Relaxed structures from a DFT study of an extra S atom in amorphous Ta36Si14N50

They can include metastable forms, forms that only their symmetry keeps from distorting, and reference structures, such as a clean host or a free molecule. Many lattices were held, and may come from another functional. Learned potentials proposed many of the starting structures, and made any amorphous part.

A cell of the glass after its guest was taken out (56 N, 16 Si and 40 Ta atoms), relaxed in r2SCAN:
112
Lattice="10.7636 0.2143 0.0063 0.2083 11.085 0.1058 0.0055 0.1071 11.3319" pbc="T T T"
N 3.001 5.917 0.068
N 4.564 3.646 0.23
Ta 1.394 4.774 0.209
N 0.619 8.49 0.174
N 0.318 1.306 0.251
Si 8.268 5.727 0.386
Ta 2.321 1.806 0.518
N 5.515 0.615 0.609
Ta 4.567 7.322 0.569
N 9.354 10.44 0.799
N 2.774 10.671 0.839
Ta 9.255 8.286 0.869
Ta 0.685 10.392 0.973
Ta 6.352 9.425 1.373
Si 8.23 2.265 1.554
N 1.336 3.335 1.634
Si 10.167 5.989 1.718
Si 4.602 4.265 1.812
N 5.235 5.861 1.863
N 3.234 8.032 1.987
N 3.487 1.611 2.236
Ta 1.091 7.662 2.211
Si 3.265 9.788 2.345
Ta 10.62 2.175 2.454
N 7.911 8.521 2.465
Ta 5.486 0.925 2.63
Ta 6.962 6.614 2.635
Ta 8.909 10.929 2.78
N 5.522 3.214 2.914
Si 7.18 3.788 2.855
N 5.021 10.091 2.874
N 3.331 4.672 2.979
Ta 1.175 4.636 3.27
Ta 3.794 6.625 3.345
Si 2.307 1.083 3.386
Ta 1.007 10.222 3.812
Ta 9.491 7.829 3.862
N 10.137 0.823 4.041
N 7.075 0.556 4.071
N 10.192 3.644 4.064
N 5.694 7.412 4.11
N 1.976 2.671 4.195
N 8.395 6.137 4.198
Ta 3.967 3.128 4.319
Ta 6.797 9.384 4.256
Si 8.7 4.444 4.514
N 9.001 9.671 4.463
N 4.401 1.177 4.637
Ta 8.636 1.886 4.845
Ta 1.419 7.329 5.037
N 1.46 5.181 5.255
N 3.466 6.993 5.336
N 1.818 9.427 5.494
Si 4.944 7.839 5.604
N 5.153 9.628 5.646
Ta 0.878 3.227 5.749
N 10.324 7.58 5.832
Ta 6.038 0.55 5.916
N 4.288 4.157 5.9
Ta 3.355 10.904 5.881
Ta 8.724 6.231 6.338
N 6.994 2.373 6.362
Ta 9.255 9.506 6.418
N 1.837 1.243 6.503
N 10.004 2.243 6.517
N 7.065 5.05 6.645
Ta 2.811 5.533 6.82
N 8.114 11.05 7.089
Ta 5.678 3.678 7.2
N 5.423 7.398 7.188
Ta 6.743 9.135 7.154
Si 1.506 9.217 7.249
Si 0.327 0.895 7.267
N 4.364 0.923 7.323
N 10.075 5.037 7.33
Ta 8.528 3.546 7.424
N 2.066 3.689 7.471
N 10.87 10.526 7.481
N 3.147 9.621 7.573
Ta 0.33 6.666 7.812
Si 7.998 1.135 8.299
Ta 2.875 1.984 8.341
Ta 6.595 6.159 8.339
Si 8.592 7.778 8.444
N 3.004 6.508 8.62
Ta 4.2 8.363 8.593
Si 5.487 10.921 8.572
N 1.019 8.433 8.741
N 0.826 1.471 8.815
N 4.472 3.301 8.834
Ta 0.595 4.098 8.827
N 7.184 4.151 8.974
N 6.47 1.039 9.167
N 9.134 0.568 9.594
N 9.667 3.344 9.622
Ta 10.447 9.798 9.701
Ta 4.079 5.14 9.81
N 0.567 5.858 9.827
Si 10.365 1.765 10.025
N 5.496 6.538 10.113
N 9.001 8.587 10.065
N 3.531 1.291 10.204
N 2.008 3.477 10.264
Ta 1.863 7.433 10.311
Si 8.159 3.859 10.368
Ta 5.32 2.302 10.453
Ta 7.053 7.9 10.502
N 3.531 8.646 10.48
N 6.513 9.895 10.649
Ta 4.4 10.425 10.863
Ta 7.518 0.323 11.118
N 7.493 2.515 11.245

A cell of the glass after its guest was taken out (56 N, 16 Si and 40 Ta atoms), relaxed in r2SCAN:
112
Lattice="10.7636 0.2143 0.0063 0.2083 11.085 0.1058 0.0055 0.1071 11.3319" pbc="T T T"
N 2.856 5.91 0.141
N 0.217 1.353 0.225
N 4.517 3.706 0.184
N 0.563 8.477 0.199
Ta 1.199 4.85 0.299
N 5.521 1.047 0.512
Ta 2.229 1.864 0.51
Ta 4.605 7.086 0.513
N 2.575 10.707 0.709
Ta 9.202 8.202 0.9
N 9.215 10.386 0.87
Ta 0.55 10.398 0.978
Si 8.183 2.315 1.594
N 1.278 3.363 1.642
Ta 6.258 8.996 1.688
Si 4.597 4.179 1.83
N 5.338 5.73 1.868
Si 9.936 5.928 1.871
N 3.225 7.977 1.979
N 4.7 10.228 2.133
N 3.363 1.667 2.233
Ta 1.086 7.591 2.163
Si 2.971 9.759 2.247
Ta 10.62 2.148 2.333
Ta 5.41 0.893 2.535
Ta 7.137 6.436 2.615
N 8.033 8.548 2.632
Ta 8.85 10.887 2.82
N 5.479 3.094 2.893
N 3.343 4.67 2.978
Si 7.145 3.715 3.075
Ta 1.178 4.666 3.315
Ta 3.869 6.63 3.327
Si 2.172 1.161 3.407
N 10.169 3.564 3.807
Ta 0.889 10.24 3.83
N 5.731 7.612 3.892
Ta 9.652 7.824 3.897
N 6.894 0.19 3.953
N 10.029 0.916 3.984
Si 9.046 4.907 3.992
N 1.882 2.699 4.323
Ta 3.842 3.086 4.339
N 8.158 6.423 4.405
Ta 7.104 9.194 4.477
N 4.423 1.119 4.57
N 9.35 9.708 4.554
Ta 8.836 2.272 4.827
Ta 1.545 7.414 5.113
N 1.667 5.273 5.201
N 3.602 6.99 5.309
N 1.894 9.465 5.486
Si 5.045 7.865 5.59
N 5.283 9.618 5.621
Ta 0.325 3.733 5.764
Ta 3.425 10.876 5.836
Ta 6.165 0.479 5.853
N 4.312 4.073 5.903
N 10.413 7.485 5.853
N 7.113 2.34 6.143
Ta 8.734 6.185 6.369
N 10.065 2.199 6.534
Ta 9.398 9.44 6.532
N 2.01 0.965 6.661
N 7.112 4.964 6.665
Ta 2.846 5.363 6.799
Ta 5.771 3.576 7.187
N 5.396 7.407 7.247
Ta 6.841 9.053 7.203
N 8.14 10.948 7.162
Si 0.419 0.905 7.269
N 4.531 0.933 7.283
N 1.941 3.581 7.349
N 10.137 5.012 7.31
Si 1.603 9.201 7.305
Ta 8.52 3.451 7.474
N 3.266 9.53 7.592
N 0.195 10.318 7.563
Ta 0.421 6.734 7.822
Si 8.002 1.035 8.345
Ta 2.948 1.938 8.262
Ta 6.568 6.13 8.297
Si 8.623 7.685 8.514
Si 5.499 10.907 8.56
N 4.358 3.374 8.733
N 2.62 6.287 8.674
N 0.846 1.572 8.822
Ta 0.615 3.974 8.831
N 1.079 8.439 8.842
Ta 4.449 8.571 8.77
N 6.937 3.927 9.076
N 6.471 0.889 9.246
N 9.624 3.274 9.491
N 9.106 0.544 9.655
Ta 10.43 9.79 9.734
Ta 3.897 5.139 9.845
Si 10.328 1.741 9.989
N 10.826 5.943 9.969
N 5.453 6.558 10.027
N 8.906 8.683 10.074
N 3.553 1.334 10.159
Ta 5.469 2.572 10.334
N 1.953 3.621 10.319
Si 8.2 3.889 10.29
Ta 1.978 7.594 10.417
Ta 6.976 7.958 10.524
N 3.573 8.758 10.618
Si 9.213 5.955 10.9
N 6.395 9.874 11.095
Ta 4.404 10.733 11.138
Ta 7.393 0.347 11.238
N 7.546 2.631 11.274

A cell of the glass with one added S atom (56 N, 1 S, 16 Si and 40 Ta atoms), relaxed in r2SCAN:
113
Lattice="10.7636 0.2143 0.0063 0.2083 11.085 0.1058 0.0055 0.1071 11.3319" pbc="T T T"
N 2.865 5.959 0.118
N 0.634 8.584 0.144
N 0.298 1.361 0.228
N 4.517 3.713 0.183
Si 8.212 5.726 0.222
Ta 1.049 5.081 0.268
Ta 2.257 2.156 0.422
N 5.539 1.045 0.487
Ta 4.543 7.139 0.532
Ta 9.285 8.293 0.906
N 9.236 10.443 0.859
Ta 0.534 10.411 1.046
N 2.632 10.78 1.066
Si 8.221 2.294 1.599
N 1.261 3.549 1.564
Ta 6.356 9.004 1.63
Si 4.545 4.192 1.833
N 5.259 5.772 1.913
Si 9.87 5.987 1.892
N 3.543 1.877 2.131
Ta 1.067 7.576 2.115
N 3.189 8.021 2.128
N 4.888 10.243 2.171
Ta 10.728 2.178 2.335
Si 3.267 9.708 2.341
Ta 5.548 0.964 2.511
Ta 7.198 6.423 2.502
Si 2.234 0.88 2.606
N 8.084 8.592 2.641
Ta 8.8 10.86 2.814
N 5.549 3.183 2.902
Si 7.198 3.792 3.021
N 3.292 4.645 3.004
Ta 1.13 4.79 3.261
Ta 3.908 6.593 3.348
N 10.107 3.698 3.774
N 2.741 10.605 3.753
N 5.684 7.659 3.919
Ta 9.648 7.775 3.893
Ta 0.602 10.216 3.892
N 9.927 0.971 3.988
Si 8.989 5.04 4.035
N 7.103 11.249 4.083
S 1.683 2.41 4.342
Ta 4.003 3.008 4.291
N 8.024 6.504 4.455
Ta 7.108 9.171 4.493
N 4.542 1.134 4.593
N 9.331 9.695 4.564
Ta 8.816 2.39 4.848
Ta 1.537 7.384 5.084
N 1.604 5.275 5.2
N 3.579 6.977 5.331
Si 5.029 7.853 5.605
N 1.744 9.36 5.606
N 5.282 9.616 5.674
Ta 0.153 3.892 5.799
Ta 3.487 10.825 5.788
Ta 6.192 0.498 5.876
N 4.298 4.055 5.864
N 10.403 7.575 5.91
N 7.116 2.372 6.163
Ta 8.663 6.252 6.379
N 2.001 0.879 6.646
N 10.055 2.278 6.557
Ta 9.346 9.488 6.551
N 7.1 4.986 6.72
Ta 2.811 5.396 6.798
Ta 5.746 3.606 7.193
N 5.418 7.387 7.245
Ta 6.813 9.057 7.237
N 8.124 10.971 7.198
N 4.532 0.921 7.283
Si 0.407 0.984 7.277
Si 1.604 9.423 7.349
N 1.938 3.586 7.358
N 10.021 5.059 7.395
Ta 8.498 3.476 7.537
N 3.296 9.568 7.583
N 10.909 10.63 7.62
Ta 0.388 6.675 7.818
Ta 2.951 1.929 8.242
Si 8.005 1.062 8.371
Ta 6.553 6.131 8.375
Si 8.626 7.703 8.539
N 2.933 6.511 8.591
Si 5.477 10.895 8.592
N 4.34 3.381 8.735
N 1.045 8.45 8.678
N 0.852 1.631 8.826
Ta 0.651 4.039 8.834
Ta 4.388 8.484 8.764
N 6.933 3.918 9.115
N 6.465 0.906 9.238
N 9.645 3.353 9.578
N 9.125 0.564 9.673
Ta 10.413 9.79 9.681
Ta 3.895 5.177 9.832
N 0.457 5.942 9.784
Si 10.346 1.785 10.01
N 5.407 6.604 10.068
N 8.943 8.611 10.131
N 3.506 1.346 10.17
Ta 5.469 2.572 10.336
N 1.969 3.764 10.318
Ta 1.939 7.566 10.295
Si 8.177 3.863 10.357
Ta 6.999 7.908 10.563
N 3.551 8.815 10.652
N 6.341 9.891 11.059
Ta 4.406 10.725 11.14
Ta 7.39 0.329 11.21
N 7.556 2.551 11.283

A cell of the glass with one added S atom (56 N, 1 S, 16 Si and 40 Ta atoms), relaxed in r2SCAN:
113
Lattice="10.7636 0.2143 0.0063 0.2083 11.085 0.1058 0.0055 0.1071 11.3319" pbc="T T T"
N 4.706 3.795 0.137
N 2.928 5.929 0.13
N 0.207 1.32 0.228
Si 8.237 5.699 0.222
N 0.635 8.551 0.155
Ta 1.179 4.938 0.256
N 5.537 1.054 0.448
Ta 2.215 1.899 0.468
Ta 4.536 7.225 0.467
Ta 9.298 8.294 0.918
N 9.234 10.414 0.892
N 2.621 10.757 0.863
Ta 0.574 10.412 1.009
Si 8.099 2.274 1.579
N 1.149 3.391 1.578
Si 4.622 4.302 1.776
Si 9.926 5.97 1.84
Ta 6.333 9.04 1.752
N 5.337 5.867 1.902
N 3.454 1.9 2.063
Ta 1.071 7.591 2.123
N 3.157 8.215 2.167
N 4.866 10.343 2.236
Ta 10.536 2.158 2.347
Si 3.186 9.945 2.332
Ta 5.62 1.028 2.434
Ta 7.281 6.43 2.485
N 8.103 8.477 2.661
N 3.261 4.851 2.789
Ta 8.875 10.916 2.839
N 5.412 3.287 2.972
Si 2.203 1.371 3.128
Si 7.124 3.626 3.151
Ta 1.076 4.677 3.233
Ta 4.015 6.819 3.25
N 10.015 3.527 3.809
N 2.649 10.803 3.796
Ta 9.67 7.705 3.901
N 5.802 7.754 3.886
Ta 0.62 10.097 3.887
N 10.119 0.903 4.044
Si 8.965 4.895 4.024
N 7.149 0.413 4.136
N 1.795 2.68 4.243
Ta 3.608 3.591 4.318
N 8.086 6.373 4.452
Ta 7.191 9.3 4.497
N 9.369 9.643 4.554
S 4.497 1.362 4.656
Ta 8.662 2.083 4.831
Ta 1.595 7.243 5.047
N 1.868 5.112 5.086
N 3.648 7.084 5.256
Si 5.121 7.879 5.574
N 1.737 9.275 5.606
Ta 0.326 3.752 5.705
N 5.35 9.646 5.675
N 4.402 4.264 5.928
N 10.475 7.51 5.909
Ta 3.405 10.688 5.907
Ta 6.28 0.433 6.04
N 7.15 2.304 6.359
Ta 8.757 6.17 6.37
N 10.06 2.23 6.469
N 1.991 0.885 6.582
Ta 9.396 9.399 6.556
N 7.17 4.956 6.711
Ta 2.869 5.396 6.846
Si 0.405 0.941 7.233
Ta 5.791 3.623 7.189
N 5.495 7.344 7.21
N 8.206 10.923 7.235
N 2.025 3.545 7.336
N 10.158 4.979 7.314
Ta 6.869 9.018 7.268
N 4.508 0.805 7.35
Si 1.577 9.309 7.354
Ta 8.576 3.447 7.508
N 3.266 9.47 7.61
N 10.934 10.58 7.623
Ta 0.444 6.588 7.818
Ta 2.993 1.882 8.241
Si 8.053 1.038 8.391
Ta 6.63 6.101 8.379
Si 8.682 7.641 8.543
N 2.99 6.516 8.607
N 4.372 3.366 8.708
N 1.015 8.377 8.696
Si 5.513 10.814 8.656
N 0.859 1.587 8.79
Ta 0.732 3.982 8.824
Ta 4.409 8.367 8.772
N 6.987 3.89 9.076
N 6.509 0.866 9.239
N 9.689 3.346 9.537
N 9.152 0.529 9.688
Ta 10.428 9.76 9.691
Ta 3.987 5.158 9.837
N 0.538 5.853 9.802
Si 10.35 1.767 9.983
N 5.458 6.602 10.06
N 8.974 8.566 10.142
N 3.525 1.34 10.172
Ta 5.522 2.582 10.295
Si 8.223 3.855 10.325
Ta 1.899 7.491 10.317
N 1.993 3.614 10.363
Ta 7.03 7.926 10.569
N 3.544 8.763 10.608
N 6.356 9.87 11.128
Ta 4.433 10.695 11.121
Ta 7.405 0.324 11.232
N 7.583 2.539 11.223

A cell of the glass with one added S atom (56 N, 1 S, 16 Si and 40 Ta atoms), relaxed in r2SCAN:
113
Lattice="10.7636 0.2143 0.0063 0.2083 11.085 0.1058 0.0055 0.1071 11.3319" pbc="T T T"
Si 8.169 5.709 0.121
N 2.912 5.866 0.104
N 0.553 8.443 0.127
N 4.584 3.718 0.232
Ta 1.287 4.751 0.181
N 0.201 1.291 0.276
Ta 2.204 1.782 0.515
Ta 4.503 7.106 0.455
N 5.501 0.976 0.601
N 2.522 10.632 0.712
Ta 9.232 8.212 0.901
N 9.193 10.361 0.925
Ta 0.507 10.337 0.981
Si 8.228 2.317 1.511
N 1.305 3.336 1.631
Si 9.987 5.854 1.607
Ta 6.22 8.971 1.843
Si 4.679 4.223 1.858
N 5.379 5.781 1.896
N 3.094 7.942 1.958
Ta 1.021 7.479 2.096
N 3.392 1.575 2.213
Si 2.89 9.688 2.243
N 4.606 10.125 2.181
Ta 10.581 2.167 2.434
Ta 7.327 6.421 2.391
Ta 5.409 0.741 2.577
N 8.074 8.455 2.678
Ta 8.899 11.019 2.849
N 5.5 3.093 2.933
N 3.394 4.663 2.997
Si 7.19 3.387 3.182
Ta 4.011 6.698 3.236
Ta 1.258 4.633 3.263
Si 2.211 1.037 3.351
Si 9.022 4.74 3.425
N 5.741 7.702 3.911
Ta 9.676 7.878 3.876
Ta 0.853 10.206 3.884
N 7.134 0.497 4.141
N 10.167 0.956 4.063
N 10.182 3.653 4.056
N 1.912 2.62 4.198
Ta 3.888 3.05 4.297
N 8.698 6.154 4.29
Ta 7.148 9.403 4.414
N 9.425 9.79 4.543
N 4.429 1.072 4.603
Ta 8.621 1.965 4.887
Ta 1.566 7.231 5.039
N 1.547 5.145 5.244
N 3.619 6.933 5.262
Si 5.019 7.9 5.535
N 1.87 9.381 5.519
N 5.316 9.657 5.633
Ta 0.837 3.244 5.8
N 7.785 8.061 5.777
Ta 6.072 0.549 5.929
N 4.202 3.941 5.942
N 10.516 7.652 5.91
Ta 3.372 10.924 5.895
S 6.906 4.977 6.066
Ta 8.795 6.401 6.357
N 1.833 1.206 6.529
N 7.076 2.205 6.489
N 10.003 2.225 6.545
Ta 9.272 9.438 6.546
Ta 2.911 5.489 6.845
N 10.153 4.912 7.136
N 5.4 7.422 7.179
Si 0.313 0.881 7.279
Ta 5.555 3.399 7.292
Si 1.581 9.274 7.275
N 8.123 10.908 7.266
N 4.395 0.971 7.364
Ta 8.501 3.487 7.439
Ta 6.753 9.091 7.37
N 2.056 3.644 7.485
N 10.906 10.518 7.511
N 3.217 9.671 7.607
Ta 0.438 6.593 7.827
Ta 6.514 6.1 8.277
Si 7.958 1.048 8.395
Ta 2.812 1.942 8.395
N 2.934 6.5 8.617
Si 8.59 7.631 8.613
Si 5.416 10.921 8.633
N 1.033 8.411 8.687
Ta 4.351 8.497 8.737
N 0.779 1.445 8.845
Ta 0.555 4.038 8.794
N 4.338 3.275 8.88
N 6.977 3.967 8.912
N 6.438 0.88 9.286
N 9.612 3.315 9.549
N 9.08 0.532 9.701
Ta 10.401 9.745 9.678
Ta 3.964 5.109 9.812
N 0.512 5.819 9.782
Si 10.29 1.745 10.038
N 5.439 6.524 10.005
N 8.876 8.644 10.109
N 3.559 1.266 10.254
N 1.96 3.423 10.271
Si 8.117 3.858 10.256
Ta 1.858 7.42 10.3
Ta 5.42 2.473 10.466
Ta 6.922 7.91 10.541
N 3.533 8.695 10.58
N 7.496 2.566 11.218
N 6.374 9.827 11.237
Ta 4.379 10.601 11.177
Ta 7.387 0.304 11.278

A cell of the glass after its guest was taken out (56 N, 16 Si and 40 Ta atoms), relaxed in r2SCAN:
112
Lattice="10.7636 0.2143 0.0063 0.2083 11.085 0.1058 0.0055 0.1071 11.3319" pbc="T T T"
N 2.924 5.858 0.106
N 4.606 3.706 0.198
Ta 1.279 4.765 0.199
Si 8.176 5.679 0.167
N 0.551 8.432 0.152
N 0.198 1.28 0.268
Ta 2.2 1.778 0.495
Ta 4.499 7.108 0.453
N 5.503 0.965 0.573
N 2.505 10.621 0.677
Ta 9.229 8.204 0.962
Ta 0.492 10.331 0.988
N 9.176 10.349 0.959
Si 8.232 2.287 1.493
N 1.289 3.32 1.636
Si 9.96 5.838 1.701
Si 4.646 4.21 1.83
N 5.353 5.76 1.892
N 3.051 7.936 1.932
Ta 6.2 8.948 1.872
N 3.384 1.563 2.164
Ta 0.992 7.478 2.152
Si 2.875 9.692 2.221
N 4.59 10.121 2.173
Ta 10.573 2.164 2.425
Ta 7.292 6.368 2.416
Ta 5.406 0.734 2.556
N 8.036 8.413 2.696
N 5.476 3.077 2.909
Ta 8.888 11.041 2.87
N 3.383 4.666 2.987
Si 7.165 3.431 3.054
Ta 3.997 6.717 3.217
Ta 1.271 4.626 3.267
Si 2.288 1.04 3.394
Si 8.991 4.672 3.525
N 5.716 7.721 3.913
Ta 0.855 10.23 3.884
Ta 9.573 7.828 3.981
N 7.108 0.538 4.145
N 10.151 0.966 4.072
N 10.257 3.669 4.088
N 1.997 2.637 4.222
Ta 3.96 3.105 4.331
N 8.469 6.063 4.347
Ta 7.142 9.406 4.434
N 9.407 9.786 4.536
N 4.363 1.09 4.58
Ta 8.633 2.062 4.875
Ta 1.511 7.22 5.046
N 1.546 5.141 5.256
N 3.573 6.991 5.254
Si 4.996 7.914 5.524
N 1.821 9.382 5.522
N 5.32 9.681 5.641
Ta 0.883 3.214 5.791
N 7.851 8.031 5.777
Ta 6.062 0.63 5.935
N 4.359 4.188 5.867
N 10.455 7.591 5.934
Ta 3.384 10.886 5.902
Ta 8.727 6.2 6.343
N 7.085 2.415 6.437
N 1.841 1.198 6.519
N 10.028 2.247 6.545
Ta 9.255 9.47 6.552
Ta 2.919 5.536 6.84
N 5.465 7.378 7.12
N 10.141 4.946 7.21
N 8.092 11.006 7.179
Si 0.323 0.883 7.284
Ta 5.617 3.639 7.253
Ta 6.749 9.116 7.331
Si 1.576 9.258 7.278
N 4.349 0.874 7.354
Ta 8.53 3.495 7.497
N 2.095 3.663 7.456
N 10.905 10.52 7.525
N 3.233 9.577 7.581
Ta 0.387 6.631 7.847
Ta 6.538 6.056 8.241
Si 7.962 1.037 8.409
Ta 2.864 1.936 8.353
N 2.96 6.521 8.625
Si 8.611 7.697 8.575
Si 5.403 10.884 8.633
N 1.05 8.423 8.71
Ta 4.369 8.43 8.725
N 0.807 1.465 8.84
N 4.389 3.269 8.797
Ta 0.596 4.056 8.799
N 7.006 3.955 8.973
N 6.436 0.839 9.279
N 9.652 3.323 9.57
N 9.095 0.51 9.691
Ta 10.38 9.712 9.671
Ta 3.984 5.088 9.809
N 0.52 5.833 9.799
Si 10.306 1.737 10.026
N 5.462 6.503 9.992
N 3.565 1.285 10.23
N 8.887 8.592 10.177
N 1.994 3.463 10.29
Si 8.152 3.838 10.294
Ta 1.858 7.421 10.323
Ta 5.458 2.479 10.407
Ta 6.952 7.878 10.531
N 3.571 8.682 10.571
N 7.521 2.51 11.197
N 6.331 9.768 11.221
Ta 4.375 10.615 11.162
Ta 7.352 0.254 11.289

A cell of the glass after its guest was taken out (56 N, 16 Si and 40 Ta atoms), relaxed in r2SCAN:
112
Lattice="10.7636 0.2143 0.0063 0.2083 11.085 0.1058 0.0055 0.1071 11.3319" pbc="T T T"
N 2.925 5.856 0.102
N 4.596 3.699 0.191
Ta 1.274 4.767 0.207
Si 8.175 5.671 0.174
N 0.543 8.427 0.156
N 0.197 1.275 0.265
Ta 2.198 1.776 0.493
Ta 4.499 7.112 0.456
N 5.5 0.961 0.57
N 2.5 10.617 0.675
Ta 9.226 8.187 0.965
Ta 0.485 10.329 0.99
N 9.167 10.339 0.969
Si 8.229 2.304 1.492
N 1.292 3.316 1.638
Si 9.951 5.818 1.719
Si 4.627 4.204 1.823
N 5.34 5.752 1.883
N 3.041 7.939 1.929
Ta 6.196 8.941 1.882
N 3.381 1.557 2.158
Ta 0.987 7.47 2.155
Si 2.872 9.693 2.219
N 4.591 10.12 2.178
Ta 10.57 2.169 2.418
Ta 7.287 6.334 2.433
Ta 5.409 0.737 2.554
N 8.035 8.398 2.7
N 5.468 3.063 2.892
Ta 8.881 11.062 2.874
Si 7.139 3.533 2.978
N 3.38 4.665 2.992
Ta 3.997 6.719 3.211
Ta 1.275 4.626 3.271
Si 2.296 1.041 3.399
Si 8.998 4.647 3.587
N 5.719 7.718 3.91
Ta 0.852 10.238 3.888
Ta 9.576 7.831 3.976
N 7.105 0.556 4.138
N 10.152 0.976 4.071
N 10.3 3.671 4.106
N 2.02 2.636 4.231
Ta 3.977 3.105 4.332
N 8.482 6.065 4.36
Ta 7.147 9.412 4.431
N 9.405 9.791 4.532
N 4.361 1.086 4.576
Ta 8.643 2.103 4.849
Ta 1.512 7.222 5.048
N 3.574 6.997 5.25
N 1.555 5.143 5.263
Si 5.001 7.914 5.52
N 1.823 9.383 5.52
N 5.325 9.683 5.636
Ta 0.9 3.205 5.794
N 7.842 8.033 5.78
Ta 6.068 0.64 5.927
N 4.367 4.197 5.866
N 10.455 7.597 5.937
Ta 3.386 10.88 5.904
N 7.094 2.427 6.418
Ta 8.727 6.215 6.354
N 1.842 1.197 6.517
N 10.028 2.246 6.536
Ta 9.252 9.47 6.551
Ta 2.929 5.54 6.839
N 5.464 7.376 7.118
Ta 5.622 3.642 7.25
N 10.142 4.952 7.223
N 8.083 11.005 7.177
Si 0.321 0.881 7.28
Ta 6.749 9.112 7.335
Si 1.575 9.254 7.277
N 4.351 0.869 7.351
Ta 8.537 3.497 7.492
N 2.101 3.665 7.462
N 10.903 10.519 7.523
N 3.233 9.571 7.577
Ta 0.392 6.627 7.851
Ta 6.538 6.056 8.241
Ta 2.869 1.932 8.349
Si 7.962 1.036 8.408
N 2.956 6.521 8.626
Si 8.61 7.697 8.586
Si 5.401 10.878 8.633
N 1.049 8.424 8.714
Ta 4.368 8.425 8.726
N 0.806 1.464 8.837
N 4.392 3.267 8.792
Ta 0.6 4.053 8.803
N 7.014 3.958 8.966
N 6.434 0.836 9.276
N 9.652 3.321 9.569
N 9.093 0.507 9.691
Ta 10.375 9.711 9.67
Ta 3.986 5.086 9.806
N 0.519 5.83 9.802
Si 10.305 1.735 10.024
N 5.46 6.496 9.995
N 3.563 1.28 10.226
N 8.882 8.595 10.182
N 1.988 3.462 10.299
Si 8.151 3.834 10.291
Ta 1.857 7.425 10.327
Ta 5.457 2.473 10.405
Ta 6.948 7.871 10.539
N 3.563 8.682 10.57
N 7.516 2.504 11.191
N 6.329 9.765 11.227
Ta 4.372 10.611 11.16
Ta 7.558 11.336 11.399

A cell of the glass with one added S atom (56 N, 1 S, 16 Si and 40 Ta atoms), relaxed in r2SCAN:
113
Lattice="10.9999 0.1486 -0.1137 0.1466 11.0751 -0.1838 -0.1111 -0.1854 11.3589" pbc="T T T"
N 8.438 6.044 -0.128
Si 10.192 2.546 0.008
N 5.031 2.185 0.219
N 7.593 0.626 0.258
N 0.89 2.604 0.323
Si 2.119 3.833 0.293
N 4.566 5.182 0.271
N 1.481 5.413 0.33
N 9.604 9.707 0.257
Ta 0.53 8.813 0.623
Ta 5.854 9.124 0.665
Ta 8.713 7.852 0.75
N 2.819 0.548 1.098
Si 6.288 1.317 1.064
Ta 8.262 4.268 1.064
Ta 3.564 6.853 1.136
Ta 9.559 0.376 1.541
N 9.408 2.512 1.538
N 4.141 8.73 1.562
Ta 5.053 3.898 1.701
N 2.941 3.47 1.833
N 6.683 5.294 1.805
N 1.758 7.724 1.807
N 5.665 11.081 1.831
N 6.805 2.678 2.037
N 9.731 5.004 2.018
Ta 0.338 6.085 2.035
N 7.354 8.863 2.033
N 10.039 7.783 2.282
Ta 1.641 1.995 2.428
Ta 3.737 10.422 2.459
N 8.123 0.423 2.939
Ta 6.992 7.009 2.937
Si 0.598 10.494 2.895
Ta 10.315 3.454 3.207
Si 4.535 6.009 3.447
N 1.92 0.261 3.488
Si 7.351 1.932 3.549
Ta 6.694 10.252 3.481
Ta 2.277 7.176 3.802
Ta 2.428 4.324 3.873
N 3.012 9.073 4.056
N 6.024 8.416 4.158
N 4.719 10.809 4.25
N 1.038 2.72 4.281
Ta 10.068 8.069 4.321
N 8.851 2.417 4.427
Si 5.156 3.712 4.355
N 0.177 9.768 4.449
Ta 9.364 0.13 4.53
N 3.792 2.446 4.464
N 8.255 6.828 4.524
Si 0.278 5.613 4.561
N 8.488 9.604 4.703
Ta 2.862 0.572 5.347
Ta 5.627 1.29 5.312
Ta 4.518 8.879 5.454
Ta 1.601 9.091 5.785
Ta 4.251 5.861 5.946
Ta 7.422 8.204 5.856
S 7.154 4.622 6.048
N 2.881 7.443 6.017
Ta 9.338 5.785 6.14
Si 8.74 2.452 6.228
Ta 0.818 3.513 6.186
N 2.525 4.671 6.18
N 6.173 10.237 6.247
N 9.759 0.949 6.463
Ta 3.9 3.102 6.542
N 9.814 3.795 6.642
N 5.528 7.41 6.636
N 2.116 1.93 6.7
N 3.279 10.267 6.684
Ta 1.423 6.319 7.008
Ta 7.716 0.004 7.162
Ta 9.914 8.454 7.297
N 0.598 9.642 7.437
N 8.156 7.105 7.454
N 4.964 4.483 7.583
Ta 6.469 2.768 7.733
N 10.566 6.586 7.691
Si 10.56 0.171 7.814
Ta 4.84 0.291 7.784
Ta 6.329 6.103 7.958
N 9.342 10.379 8.242
N 4.387 2.209 8.367
N 0.86 3.598 8.427
N 6.75 0.77 8.637
Ta 10.005 4.003 8.708
Ta 2.159 2.122 8.772
Ta 2.2 9.905 8.775
N 0.67 0.766 8.954
N 1.907 6.359 9.041
N 3.626 8.52 9.084
Si 5.111 9.404 9.248
Ta 9.064 6.48 9.3
N 4.867 6.052 9.44
Si 7.5 4.093 9.647
Ta 4.712 3.945 9.748
Si 3.391 6.982 9.819
Si 7.066 8.246 9.834
N 2.879 0.545 9.871
N 2.867 3.388 10.2
Si 0.671 5.883 10.213
Ta 8.556 10.518 10.162
N 1.263 9.325 10.367
N 9.074 3.419 10.46
N 5.043 10.318 10.726
N 10.564 7.204 10.805
N 10.031 0.72 10.88
Ta 1.081 0.255 11.121
Ta 6.241 6.053 11.145
Si 3.924 0.608 11.232
